LiFeSn2O6(001) surface (space group C2/c, #15), 11.0 Å film | HSE06 (remark: not the ground state) | average distance from each atom to its closest neighbor 1.947 angstrom | height difference between the highest and lowest nuclei in the film 10.38 angstrom | shortest interatomic distance 1.866 angstrom